As3Co8P (Pm) by PBEsol → calculated density 9.039 g/cc, average distance from each atom to its closest neighbor 2.245 Å, lattice parameter a 5.474 Å, b 3.579 Å, unit cell dimension c 6.819 Å, angle between the a and c axes of the conventional cell 90.29 deg
alpha-Ti (P63/mmc), (0001)-oriented surface, 9.2-Å-thick slab by PW91 → mean density of states in a window of roughly ±0.2 eV centred on E_F 1.666 states/eV per atom
HfS3Sn (Pnma), (010)-oriented surface, 5.5-Å-thick slab by PBEsol → average distance from each atom to its closest neighbor 2.454 Å, slab thickness between the outermost nuclei 6.099 Å, minimum distance between any two atoms 2.358 Å
Al2BiLaO6 (I-42m), (100)-oriented surface, 10.7-Å-thick slab by PET-MAD-S 1.6 (machine-learned potential) → surface formation energy 1.43 J m-2
Bi2O2S (I4/mmm), neutral v_S defect, 25-atom supercell, referenced to the pure elements by PBEsol → defect formation enthalpy ΔH_f 2.71 eV
HfN5Zr4 (R-3m), Sn_Zr defect (site 1 of 2), dopant: Sn, 25% by LDA → mean density of states in a window of roughly ±0.4 eV centred on E_F 0.211 states/eV per atom
BaIPZr (R3m) by PBE (remark: doubtful: it includes the strain energy of another functional's geometry) → enthalpy of formation -1.09 eV per atom
KInTe2 (I4/mcm), (101) surface, 5.7 Å film by PBE → surface formation energy 0.12 J m-2
C3Si (P-4m2) by MEAM (force field) → Voigt–Reuss–Hill shear modulus 224.4 GPa, polycrystalline Young's modulus (Hill) 474.8 GPa, isotropic Poisson ratio (VRH) 0.058, longitudinal wave velocity of the polycrystalline aggregate 11.19 km s⁻¹, v_t (polycrystal) 7.665 km s⁻¹, θ_D from the mean sound velocity 1301 K
CuTaS3 (Pnma), (001) surface, 11.7 Å film by HSE06 → IP 6.17 eV
HfMoN2 (P-6m2), (11-20)-oriented surface, 6.0-Å-thick slab by BLYP (remark: doubtful: it includes the strain energy of another functional's geometry) → surface formation energy 1.09 J m-2
Cd3HgTe4 (Cm), (010)-oriented surface, 6.9-Å-thick slab by PBEsol → IP 5.38 eV